1. the gas-phase dissociative ionization e⁻ + AlH2(SiMe3) → AlH(SiMe3) + H⁺ + 2 e⁻: ωB97M-V//ωB97X-D3(BJ) (remark: not checked against measurements) thermochemical threshold at 0 K 16.98 eV
2. dissociation of adsorbed NO into adsorbed N and O on the Al-terminated γ-TiAl(110) surface: harmonic transition-state theory on rev-vdW-DF2 (remark: this method missed its lab check on barriers; no saddle was found on the path) log₁₀ of the forward rate constant k_f (s⁻¹) at 200 °C 13.0, log₁₀ of the forward rate constant k_f (s⁻¹) at 300 °C 13.1, log₁₀ of the forward rate constant k_f (s⁻¹) at 400 °C 13.1, log10 k_b (s⁻¹ per site, unit coverages) at 300 °C -19.2
3. cubic BAs (F4̄3m), interstitial Li (Liᵢ), +1 charge state, excluding phonon scattering by free carriers: r²SCAN + T-matrix and Boltzmann transport (remark: this method missed its lab check on dopants that give free carriers) defect concentration for a 10% reduction in lattice thermal conductivity at room temperature 1.6e+18 cm^-3, defect concentration for a 50% reduction in lattice thermal conductivity at room temperature 1.8e+19 cm^-3
4. reaction Co(EtCp)2* → Co(cyclo[C(CHCH3)CHCHCHCH])(EtCp)* + H* on Si-terminated CoSi2(111): harmonic transition-state theory on r²SCAN+rVV10//rev-vdW-DF2 (remark: the same calculation in rev-vdW-DF2 missed its lab check on barriers; the barrier may be too low, as DFT didn't follow the whole path) log₁₀ of the forward rate constant k_f (s⁻¹) at 200 °C 0.4, log₁₀ of the forward rate constant k_f (s⁻¹) at 300 °C 2.6, log₁₀ of the forward rate constant k_f (s⁻¹) at 400 °C 4.1, log10 k_b (s⁻¹ per site, unit coverages) at 300 °C 1.2, log10 γ at 300 °C, γ = reaction probability per gas-surface collision -0.7
5. amorphous SiO2 with 4.1 OH per nm², reaction O-H* + MoOF4 → O-MoOF3* + HF at a full inhibitor layer of (dimethylamino)trimethylsilane (bound by SiMe3(NMe2) + H* → SiC3H9* + C2H7N; 2.8 per nm²), less one molecule per cell,, 1.45 nm² cell: HSE06-D3(BJ)//r²SCAN+rVV10 (remark: not checked against measurements; one patch of a glass that a learned potential made; the slab has a lower form) energy of the transition state with respect to the separated reactants 0.22 eV, E_TS − E_IS, with the adsorbed state as initial state (IS) 1.01 eV, inhibitor-induced shift in transition-state energy (inhibited minus uninhibited surface, each at its best site) 0.73 eV, E(adsorbed products) − E(separated reactants) -0.57 eV, reaction energy including product desorption, relative to the separated reactants 0.01 eV
6. clean (110) surface of tungsten, reaction HfCp(NMe2)3 → C11H22HfN3* + H* (by C-H scission; HfCp(NMe2)3 = (cyclopentadienyl)tris(dimethylamido)hafnium) at a full inhibitor layer of trichloro(propyl)silane (bound by Si(nPr)Cl3 → SiC3H7* + 3 Cl*; 1.3 per nm²), less one molecule per cell,, 1.48 nm² supercell, gas pressure 10 Pa: transition-state theory on r²SCAN+rVV10 (remark: not checked against measurements; an unconfirmed saddle; the inhibitors move aside, over an unknown barrier; with estimated vibrations) Arrhenius activation energy referenced to the adsorbed state at 250 °C 0.26 eV, log10 A (s⁻¹), reaction from the adsorbed state, 250 °C 13.1, common logarithm of the forward reaction rate coefficient (per second, from the adsorbed state) at 250 °C 10.6, log10 of the backward rate constant (s⁻¹) at 250 °C -0.5, log10 of the reactive uptake coefficient at 250 °C 0.0
7. gas-phase dissociative electron attachment e⁻ + SiH3(NEtMe) → SiH3⁻ + NEtMe: ωB97M-V//ωB97X-D3(BJ) (remark: not checked against measurements) thermochemical threshold at 0 K 2.36 eV
8. Σ11 (113)[1-10] symmetric tilt grain boundary in CsCl-type RhAl: r²SCAN (remark: not checked against measurements) GBE 1.49 J/m^2, excess volume per unit interface area 0.40 angstrom